First-principles data

| Crystal | Symmetry | System | measured | Theory | Remark | Result |
|---|---|---|---|---|---|---|
| Ta<sub>3</sub>Ir<sub>4</sub>Al<sub>2</sub>Sb<sub>3</sub> | No. 215 | - | - | a fit to the RPA's screening (on r2SCAN's bands) | - | range-separation parameter 1.38 Å⁻¹ |
| LiBeB<sub>5</sub>As | No. 14 | - | - | HSE06 hybrid DFT | - | calculated minimum direct band gap 2.53 eV |
| Mg<sub>3</sub>NiO<sub>4</sub> | No. 63 | - | - | r2SCAN+U | - | site magnetic moment (max.) 1.66 μB; saturation magnetization 0.00 T; energy of the lowest non-ferromagnetic order relative to the ferromagnetic state -50 meV per magnetic atom |
| Cr<sub>2</sub>GaGeC | No. 187 | - | - | DFT-LDA | - | bulk elastic modulus 183 GPa |
| Ag<sub>2</sub>NiSiSe<sub>4</sub> | No. 1 | - | - | r2SCAN+rVV10 | - | shear modulus 13 GPa; Young's modulus 36 GPa |
| WTeO6 | R-3 | (01-12) surface | - | r2SCAN meta-GGA | - | surface formation energy 1.04 J/m² |
| Cs<sub>2</sub>GaTaSe<sub>4</sub>S | No. 5 | - | - | r2SCAN+rVV10 | - | formation enthalpy -1.20 eV/atom |
| MoB-type tungsten monoboride | - | - | WB (β, orthorhombic Bf CrB-type, Cmcm): Young's modulus 608 GPa | DFT (PBEsol) | - | shear modulus 217 GPa; Young's modulus 542 GPa |
| Mn<sub>2</sub>FePt<sub>5</sub> | No. 123 | - | - | r2SCAN meta-GGA | - | bulk elastic modulus 210 GPa |
| Ti<sub>2</sub>GeSi<sub>3</sub> | No. 38 | (104) surface | - | r2SCAN meta-GGA | - | surface formation energy 1.47 J/m² |
| FrScTe2 | C2/c | (110) surface | - | r2SCAN meta-GGA | - | surface formation energy 0.27 J/m² |
| Ti<sub>4</sub>Mo<sub>3</sub>Co | No. 166 | (11-26) surface | - | r2SCAN meta-GGA | - | workfunction 3.62 eV |
| Co<sub>2</sub>GaGe<sub>2</sub> | No. 164 | - | - | DFT (PBEsol) | - | bulk elastic modulus 155 GPa |
| CaFe<sub>2</sub>P<sub>2</sub> | No. 139 | (001) surface | - | RPBE | relaxed again to a volume 9% larger than its try's | DFT (RPBE) adsorption energy for H* 0.25 eV; DFT (RPBE) adsorption energy for N* 0.36 eV; RPBE adsorption energy of H relative to that of N -0.11 eV |
| LuTi<sub>2</sub>N<sub>2</sub> | No. 71 | - | - | DFT (PBEsol) | - | D<sub>calc</sub> 7.72 g/cm3; E<sub>compound</sub> − E<sub>competing</sub> phases 30 meV/atom; D(E<sub>F</sub>) 0.53 per eV per atom |
| KNaSbAsF<sub>10</sub> | No. 2 | - | - | r2SCAN+rVV10 | - | D<sub>calc</sub> 3.47 g/cm3; E<sub>compound</sub> − E<sub>competing</sub> phases 30 meV/atom; atomisation energy per atom 3.87 eV/atom |
| Ag<sub>15</sub>Hg<sub>2</sub>Al<sub>15</sub>O<sub>32</sub> | No. 166 | - | - | HSE06 hybrid DFT | - | formation enthalpy -1.87 eV/atom |
| Mn5Co4Au4Sn | Cmmm | - | - | r2SCAN meta-GGA | - | shear modulus 59 GPa; Young's modulus 156 GPa |
| CeTbSe<sub>3</sub> | No. 161 | - | - | r2SCAN meta-GGA | - | bulk elastic modulus 58 GPa |
| Ca3HfP2Se2 | R-3m | - | - | r2SCAN+rVV10 | - | V/N 23.0 A^3/atom |
| GaAlF<sub>6</sub> | No. 148 | (01-12) surface | - | r2SCAN meta-GGA | - | ionization potential (IP) 10.00 eV |
| NbRh<sub>4</sub>Be<sub>3</sub> | No. 123 | - | - | r2SCAN meta-GGA | - | formation enthalpy -0.65 eV/atom |
| betaII-lithium orthovanadate | - | (110) surface | - | r2SCAN+rVV10 | - | surface formation energy 0.65 J/m² |
| Li<sub>2</sub>Sc<sub>3</sub>Zr<sub>5</sub>N<sub>9</sub> | No. 6 | (001) surface | - | r2SCAN meta-GGA | - | surface formation energy 0.54 J/m² |
| Bi<sub>14</sub>RuO<sub>24</sub> | No. 82 | - | - | HSE06 hybrid DFT | - | calculated minimum direct band gap 2.73 eV |
| Mg<sub>5</sub>W<sub>2</sub>N<sub>7</sub> | No. 2 | spin polarisation off | - | r2SCAN meta-GGA | - | D<sub>calc</sub> 6.88 g/cm3; atomisation energy per atom 5.10 eV/atom |
| calcium orthostannate | No. 55 | (111) surface | - | r2SCAN meta-GGA | - | H<sub>2</sub> adsorption energy ΔE<sub>ads</sub> in the molecular state from r2SCAN -0.16 eV |
| Sc<sub>2</sub>GaAlO<sub>6</sub> | No. 14 | interstitial Cl (Cl<sub>i</sub>) | - | the study of a defect (r2SCAN, against HSE06's band edges) | - | E<sub>form</sub> (mid-gap Fermi level, growth conditions favoring the defect) 8.60 eV; formation energy of interstitial Cl at mid-gap, referenced to elemental Cl 7.40 eV |
| Pb<sub>3</sub>Ru<sub>3</sub>O<sub>10</sub> | No. 141 | - | - | r2SCAN meta-GGA | - | formation enthalpy -1.25 eV/atom |
| Ba<sub>4</sub>Sr<sub>5</sub>B<sub>6</sub>N<sub>12</sub> | No. 215 | - | - | r2SCAN meta-GGA | - | high-frequency dielectric constant ε<sub>∞</sub> (r2SCAN) 4.00 |
| LiIn2AsTe2 | P-4m2 | - | - | r2SCAN+rVV10 | - | bulk elastic modulus 36 GPa |
| NiCu6Zn8 | P-3m1 | - | - | r2SCAN meta-GGA | - | V/N 12.4 A^3/atom |